r2SCAN predicts that monoclinic Zr2CN in C2/m has an atomic volume of 12.6 Å³ per atom.
HSE06 gives orthorhombic PtGeIrAsS2 in Pca2_1 a smallest vertical energy difference, up to 5 eV, between the electron band and the next band near the conduction band edge in HSE06 of 0.16 eV.
optB86b-vdW gives MoB2 in R-3m a magnetic moment of 0.00 μB per atom.
r2SCAN gives the (111) surface of PdPt3S4 in P42/m a surface formation energy of 1.14 J/m².